DFT results

gaseous AlCl3(PH3)⁻, doublet, anion of: trichloro(phosphine)aluminium / ωB97X-D3(BJ) / widest Cl–Al–P angle: 117 degrees